First-principles data

polar orthorhombic (Pca21) Hf0.5Zr0.5O2 with Gd on 6.25% of the cation sites and F on 3.12% of the anion sites, stress-free, one quasi-random Hf15Zr15Gd2O62F2 cell | DFT (r2SCAN) | mean static dielectric constant at fixed strain: 23.4 | εa at fixed strain (static, long axis): 20.2 | static relative permittivity εr along the b axis at constant strain: 25.1 | clamped static relative permittivity along the polar axis c: 24.9
Al replacing Sc at the coincidence heterointerface of Al3Sc(111) and the Ti-terminated (111) face of TiN, most stable site, one antisite atom per 0.87 nm², matched at 1:4 surface cells, rotated by 0°, TiN strained by -3.4% and -3.4% | DFT (r2SCAN) (remark: an idealized interface, with no sites tried inside the TiN) | shortest Al-Ti bond length at the antisite atom: 2.78 angstrom | shortest Al-Al bond length at the antisite atom: 2.86 angstrom | shortest Al-N bond length at the antisite atom: 3.79 angstrom | Bader charge on the Al antisite atom: -0.13 e | μ_Hirshfeld of the Al antisite: 0.00 Bohr magnetons | Voronoi volume of the Al antisite: 16.4 Å³
trigonally bonded (sp²) a-BN, reaction B-N + NH3 → B-NH2 + H-N of one molecule with one B-N bond, attack at B 3-fold coordinated by N, leaving N 3-fold coordinated by B at 105° and 135° to the reacting bond, one 1.51 Å bond chosen for low TS and product energies | r²SCAN on r²SCAN+rVV10 geometries (remark: barely checked against measurements; the glass is a bond-switching model; probably about 0.2 eV too low, to judge by coupled cluster on molecules; the highest of 2 saddles; the molecule is no longer intact at the start) | activation barrier ΔE‡ referenced to the molecule's most stable precursor state at the bond: 0.62 eV
amorphous HfO2 capacitor with Ti3AlC(001) electrodes, Al atom (bonded to 7 Ti at 2.68 to 2.92 Å and 1 Hf at 2.75 Å; 3.8 Å from the defect's centre; 0.3 Å into the electrode from the electrode's outer plane) at Si on Hf's site (3.2 Å into the amorphous HfO2 from the electrode's outer plane) in a stack | r²SCAN ΔSCF (remark: atoms' shifts narrowly missed their lab check; one small model of the interface; the stack's own moments are left out; the frozen core made Al's shifts 12% off in test molecules) | Al 2p core-electron binding energy (CEBE) minus its mean inside the electrode without the defect: -0.64 eV
bare Ru(0001), reaction [C2H5O]* + Ru(dmbd)(CO)3 → [C2H5O]Ru(dmbd)(CO)2* + CO (Ru(dmbd)(CO)3 = tricarbonyl(2,3-dimethylbutadiene)ruthenium) at a full inhibitor layer of ethanol (bound by EtOH → C2H5O* + ½ H2; 5.7 per nm²), 1.57 nm² cell | r²SCAN+rVV10 (remark: not checked against measurements; a spectator ligand has slipped on or left its metal; an unconfirmed saddle) | apparent activation energy relative to the separated reactants: 1.42 eV | activation energy Ea referenced to the adsorbed state: 1.91 eV
zincite (ZnO), interstitial Au atom | HSE06 + a hydrogenic model with r²SCAN's band mass (remark: a lower state may be missing; spin-orbit coupling matters here, and is left out; less sure for a partly filled d or f shell; the host's gap may be too narrow; this method missed its lab check) | donor level (+/0) above Ev: 2.51 eV | donor level (+/0) below Ec: 0.03 eV
isolated slab with 6 metal-atom layers built from bulk ferroelectric Pca21 Hf0.5Zr0.5O2 in the (010) orientation, polar axis along c, alternating Hf and Zr planes, 1 HCl adsorbed per 27 Å² surface cell on each side | r²SCAN+rVV10 (remark: not checked against measurements) | surface energy γ (mean of both faces, relative to the crystal and free HCl at 0 K): 0.86 J/m² | E_rel w.r.t. monoclinic P21/c bulk and HCl(g) at 0 K: 275.3 meV per cation | energy of the uncleaved crystal above the bulk monoclinic phase (space group P21/c): 38.7 meV per cation | energy of adsorption on the initially bare film, per HCl (negative when energetically favoured): -2.230 eV
BaSnO3 crystallized in a perovskite lattice, (110) film at -2% biaxial strain, space group Cmmm, pseudocubic axes a ≤ b, single domain at 0 K and fixed strain | r²SCAN+rVV10 with PBEsol's Born charges and ε∞ (remark: not checked against measurements; functionals give different space groups) | minimum eigenvalue of the total (electronic + ionic) dielectric tensor: 15.6 | intermediate principal static relative permittivity: 16.9 | maximum static dielectric eigenvalue ε_max: 18.9
CH3C(O)O adsorbate on Rh(211) | rev-vdW-DF2 | smallest bond length between O of the adsorbate and Rh of the surface: 2.06 angstrom | length of the longest C-H bond within the adsorbed species: 1.10 angstrom | C-C bond length of the adsorbed species: 1.50 angstrom | r(C–O) within the adsorbate: 1.27 angstrom
gaseous ZnCl2(PH3), name: dichloro(phosphine)zinc | ωB97M-V//ωB97X-D3(BJ) | Cl 3p character of the vertically ionized orbital: 67 % | P 3p character of the vertically ionized orbital: 20 % | P 3s character of the vertically ionized orbital: 5 % | Zn 3d character of the vertically ionized orbital: 4 % | root-mean-square (RMS) radius of the orbital from which the electron is removed in vertical ionization: 2.4 angstrom
Si(100)-(2×1), with one H on each dimer atom, band of the scissor of CH2 bonded to C and Si (one mode per cell) at the reacting site after the step Si-H* + Si(nPr)(OMe)3 → Si-Si(nPr)(OMe)2* + MeOH, 1.2 nm² cell | r²SCAN+rVV10 (remark: the product may have lower forms) | harmonic wavenumber: 1426 cm^-1
monoclinic HfO2, vacant Hf site, charge -3, spin 1/2, about C1 symmetry, nucleus: Hf with 7 O at 2.06 to 2.22 Å, 3.17 Å from the atom with the most spin | hybrid DFT (HSE06) (remark: this charge is never the stable one; the isotropic part lacks core polarization) | A_iso(¹⁷⁷Hf): -3.53 MHz | axial part (A∥ − A_iso)/2 of the ¹⁷⁷Hf hyperfine tensor: -0.12 MHz